DFT results

(C3H7N2S3)(SCN) (space group No. 1) by r2SCAN+D4 -> formation energy 0.06 eV/atom